Calculated properties

wurtzite GaN [P63mc], Zn on Ga's site, charge 0, spin 1/2, about Cs symmetry, nucleus: Ga with 4 N at 1.93 to 1.96 Å, 4.62 Å from the atom with the most spin, mean of 2 alike / HSE06 (remark: the isotropic part lacks core polarization) / ⁶⁹Ga A-tensor eigenvalue of least magnitude: -17.0 MHz / ⁶⁹Ga principal hyperfine coupling constant (second largest in magnitude): -20.5 MHz / ⁶⁹Ga principal hyperfine coupling constant (largest in magnitude): -20.7 MHz
β-Ga2O3 [C2/m], N on O's site next to interstitial H, charge +1, spin 1/2, on the O site with 3 Ga at a mean 1.87 Å, about C1 symmetry, nucleus: Ga with 3 O at 1.83 to 1.87 Å and 1 N at 1.89 Å, 1.89 Å from the atom with the most spin / HSE06 (remark: this charge is never the stable one; the isotropic part lacks core polarization) / ⁶⁹Ga A-tensor eigenvalue of least magnitude: -115 MHz / ⁶⁹Ga principal hyperfine coupling constant (second largest in magnitude): -122 MHz / ⁶⁹Ga principal hyperfine coupling constant (largest in magnitude): -124 MHz